Computed values

beta-Si3N4 in P63/m, Al on Si's site next to a vacancy of N, in its lowest form at each charge by DD-r2SCAN (remark: the supercell may bias an open shell's anisotropy; not checked against measurements) → lowest principal value of the elastic dipole (positive if it expands the crystal) (charge -1, Fermi level at the valence band top) -4.7 eV, middle principal value of the elastic dipole (positive if it expands the crystal) (charge -1, Fermi level at the valence band top) 4.5 eV, highest principal value of the elastic dipole (positive if it expands the crystal) (charge -1, Fermi level at the valence band top) 9.9 eV
c-BN, nearest-neighbor V_N–O_N pair, minimum-energy configuration at every charge state by DD-r2SCAN (remark: not checked against measurements) → lowest principal value of the elastic dipole (positive if it expands the crystal) (charge 0) -23.0 eV, middle principal value of the elastic dipole (positive if it expands the crystal) (charge 0) -7.6 eV, highest principal value of the elastic dipole (positive if it expands the crystal) (charge 0) 24.1 eV
diamond cubic Si, vanadium on a lattice site, minimum-energy configuration at every charge state by DD-r2SCAN (remark: the spin is unsure) → lowest principal value of the elastic dipole (positive if it expands the crystal) (charge 0) 2.6 eV, middle principal value of the elastic dipole (positive if it expands the crystal) (charge 0) 2.6 eV, highest principal value of the elastic dipole (positive if it expands the crystal) (charge 0) 5.4 eV
w-AlN, nearest-neighbor V_Al–Fe_Al pair, most stable configuration on the diffusion path by hybrid DFT (HSE06) (remark: a rival form or path lies close; the supercell may bias an open shell's anisotropy; not checked against measurements) → lowest principal value of the elastic dipole (positive if it expands the crystal) (charge -3, Fermi level at the valence band top) -9.9 eV, middle principal value of the elastic dipole (positive if it expands the crystal) (charge -3, Fermi level at the valence band top) 26.7 eV, highest principal value of the elastic dipole (positive if it expands the crystal) (charge -3, Fermi level at the valence band top) 26.7 eV
corundum (Al₂O₃), nearest-neighbor N_O–N_O pair, minimum-energy configuration at every charge state by DD-r2SCAN (remark: the supercell may bias an open shell's anisotropy; not checked against measurements) → lowest principal value of the elastic dipole (positive if it expands the crystal) (charge +1, Fermi level at the valence band top) 0.8 eV, middle principal value of the elastic dipole (positive if it expands the crystal) (charge +1, Fermi level at the valence band top) 9.9 eV, highest principal value of the elastic dipole (positive if it expands the crystal) (charge +1, Fermi level at the valence band top) 17.7 eV
Nb in Im-3m, Ga on Nb's site next to a vacancy of Nb, in the lowest form on its migration path by DFT-PBEsol (remark: this method missed its lab check) → lowest principal value of the elastic dipole (positive if it expands the crystal) -13.8 eV, middle principal value of the elastic dipole (positive if it expands the crystal) -13.8 eV, highest principal value of the elastic dipole (positive if it expands the crystal) -10.5 eV
monoclinic HfO2 in P21/c, N on O's site next to a vacancy of O, in the lowest form on its migration path by DFT-PBEsol (remark: a rival form or path lies close; not checked against measurements) → lowest principal value of the elastic dipole (positive if it expands the crystal) (charge -1, Fermi level at the valence band top) -1.8 eV, middle principal value of the elastic dipole (positive if it expands the crystal) (charge -1, Fermi level at the valence band top) 0.0 eV, highest principal value of the elastic dipole (positive if it expands the crystal) (charge -1, Fermi level at the valence band top) 4.6 eV
hafnon (HfO₄Si), Nᵢ, most stable configuration on the diffusion path by DFT-PBEsol (remark: a rival form or path lies close; not checked against measurements) → lowest principal value of the elastic dipole (positive if it expands the crystal) (charge -3, Fermi level at the valence band top) 3.6 eV, middle principal value of the elastic dipole (positive if it expands the crystal) (charge -3, Fermi level at the valence band top) 5.6 eV, highest principal value of the elastic dipole (positive if it expands the crystal) (charge -3, Fermi level at the valence band top) 18.1 eV
α-quartz O₂Si, Liᵢ, most stable configuration on the diffusion path by DFT (r2SCAN) (remark: not checked against measurements) → lowest principal value of the elastic dipole (positive if it expands the crystal) (charge +1, Fermi level at the valence band top) 0.1 eV, middle principal value of the elastic dipole (positive if it expands the crystal) (charge +1, Fermi level at the valence band top) 0.9 eV, highest principal value of the elastic dipole (positive if it expands the crystal) (charge +1, Fermi level at the valence band top) 2.2 eV
wurtzite GaN in P63mc, Si on Ga's site, in its lowest form at each charge by DD-r2SCAN (remark: not checked against measurements) → lowest principal value of the elastic dipole (positive if it expands the crystal) (charge +1, Fermi level at the valence band top) -8.3 eV, middle principal value of the elastic dipole (positive if it expands the crystal) (charge +1, Fermi level at the valence band top) -5.5 eV, highest principal value of the elastic dipole (positive if it expands the crystal) (charge +1, Fermi level at the valence band top) -5.5 eV
zincblende GaP, Siᵢ, most stable configuration on the diffusion path by DFT-PBEsol (remark: a rival form or path lies close; not checked against measurements) → lowest principal value of the elastic dipole (positive if it expands the crystal) (charge 0) 4.9 eV, middle principal value of the elastic dipole (positive if it expands the crystal) (charge 0) 10.6 eV, highest principal value of the elastic dipole (positive if it expands the crystal) (charge 0) 20.0 eV
A-La₂O₃, nearest-neighbor V_La–Ti_La pair, most stable configuration on the diffusion path by hybrid DFT (HSE06) (remark: not checked against measurements) → lowest principal value of the elastic dipole (positive if it expands the crystal) (charge -2, Fermi level at the valence band top) -4.4 eV, middle principal value of the elastic dipole (positive if it expands the crystal) (charge -2, Fermi level at the valence band top) -1.2 eV, highest principal value of the elastic dipole (positive if it expands the crystal) (charge -2, Fermi level at the valence band top) 3.5 eV
C in Fd-3m, interstitial C next to interstitial H, in its lowest form at each charge by hybrid DFT (HSE06) → lowest principal value of the elastic dipole (positive if it expands the crystal) (charge -1, Fermi level at the valence band top) 19.2 eV, middle principal value of the elastic dipole (positive if it expands the crystal) (charge -1, Fermi level at the valence band top) 22.0 eV, highest principal value of the elastic dipole (positive if it expands the crystal) (charge -1, Fermi level at the valence band top) 71.0 eV
beta-Ga₂O₃, nearest-neighbor Hᵢ–Li_Ga pair, minimum-energy configuration at every charge state by hybrid DFT (HSE06) (remark: the supercell may bias an open shell's anisotropy; not checked against measurements) → lowest principal value of the elastic dipole (positive if it expands the crystal) (charge +1, Fermi level at the valence band top) -3.2 eV, middle principal value of the elastic dipole (positive if it expands the crystal) (charge +1, Fermi level at the valence band top) 4.1 eV, highest principal value of the elastic dipole (positive if it expands the crystal) (charge +1, Fermi level at the valence band top) 10.5 eV
4H-CSi, F_C, minimum-energy configuration at every charge state by hybrid DFT (HSE06) (remark: not checked against measurements) → lowest principal value of the elastic dipole (positive if it expands the crystal) (charge +3, Fermi level at the valence band top) -1.7 eV, middle principal value of the elastic dipole (positive if it expands the crystal) (charge +3, Fermi level at the valence band top) 10.3 eV, highest principal value of the elastic dipole (positive if it expands the crystal) (charge +3, Fermi level at the valence band top) 12.3 eV
monoclinic O₂Zr, Sn_Zr, minimum-energy configuration at every charge state by DD-r2SCAN (remark: not checked against measurements) → lowest principal value of the elastic dipole (positive if it expands the crystal) (charge 0) -3.9 eV, middle principal value of the elastic dipole (positive if it expands the crystal) (charge 0) -1.1 eV, highest principal value of the elastic dipole (positive if it expands the crystal) (charge 0) 1.8 eV
θ-NTa in P6̄m2, Sc_Ta by DFT (r2SCAN) (remark: not checked against measurements) → lowest principal value of the elastic dipole (positive if it expands the crystal) -0.3 eV, middle principal value of the elastic dipole (positive if it expands the crystal) 4.1 eV, highest principal value of the elastic dipole (positive if it expands the crystal) 4.1 eV
sinoite (N₂OSi₂), Fe_Si, minimum-energy configuration at every charge state by hybrid DFT (HSE06) (remark: the supercell may bias an open shell's anisotropy; not checked against measurements) → lowest principal value of the elastic dipole (positive if it expands the crystal) (charge 0) 0.3 eV, middle principal value of the elastic dipole (positive if it expands the crystal) (charge 0) 5.7 eV, highest principal value of the elastic dipole (positive if it expands the crystal) (charge 0) 7.5 eV
wurtzite OZn in P6₃mc, Sn_Zn, minimum-energy configuration at every charge state by HSEsol (remark: not checked against measurements) → lowest principal value of the elastic dipole (positive if it expands the crystal) (charge +2, Fermi level at the valence band top) 8.8 eV, middle principal value of the elastic dipole (positive if it expands the crystal) (charge +2, Fermi level at the valence band top) 12.9 eV, highest principal value of the elastic dipole (positive if it expands the crystal) (charge +2, Fermi level at the valence band top) 12.9 eV
rocksalt MgO, B_Mg, minimum-energy configuration at every charge state by hybrid DFT (HSE06) (remark: not checked against measurements) → lowest principal value of the elastic dipole (positive if it expands the crystal) (charge -1, Fermi level at the valence band top) 5.1 eV, middle principal value of the elastic dipole (positive if it expands the crystal) (charge -1, Fermi level at the valence band top) 14.4 eV, highest principal value of the elastic dipole (positive if it expands the crystal) (charge -1, Fermi level at the valence band top) 14.4 eV
wurtzite BeO in P63mc, vacancy of Be next to interstitial H, in its lowest form at each charge by DD-r2SCAN (remark: not checked against measurements) → lowest principal value of the elastic dipole (positive if it expands the crystal) (charge 0) 2.5 eV, middle principal value of the elastic dipole (positive if it expands the crystal) (charge 0) 3.5 eV, highest principal value of the elastic dipole (positive if it expands the crystal) (charge 0) 5.8 eV
zincblende AsB, Pᵢ, most stable configuration on the diffusion path by hybrid DFT (HSE06) (remark: not checked against measurements) → lowest principal value of the elastic dipole (positive if it expands the crystal) (charge -1, Fermi level at the valence band top) 10.5 eV, middle principal value of the elastic dipole (positive if it expands the crystal) (charge -1, Fermi level at the valence band top) 13.1 eV, highest principal value of the elastic dipole (positive if it expands the crystal) (charge -1, Fermi level at the valence band top) 35.6 eV
tetragonal GeO₂, Ru_Ge, minimum-energy configuration at every charge state by hybrid DFT (HSE06) (remark: the supercell may bias an open shell's anisotropy; not checked against measurements) → lowest principal value of the elastic dipole (positive if it expands the crystal) (charge -1, Fermi level at the valence band top) 5.8 eV, middle principal value of the elastic dipole (positive if it expands the crystal) (charge -1, Fermi level at the valence band top) 10.0 eV, highest principal value of the elastic dipole (positive if it expands the crystal) (charge -1, Fermi level at the valence band top) 14.9 eV
bixbyite In₂O₃, V_O, minimum-energy configuration at every charge state by hybrid DFT (HSE06) (remark: not checked against measurements) → lowest principal value of the elastic dipole (positive if it expands the crystal) (charge +2, Fermi level at the valence band top) 1.7 eV, middle principal value of the elastic dipole (positive if it expands the crystal) (charge +2, Fermi level at the valence band top) 4.7 eV, highest principal value of the elastic dipole (positive if it expands the crystal) (charge +2, Fermi level at the valence band top) 6.2 eV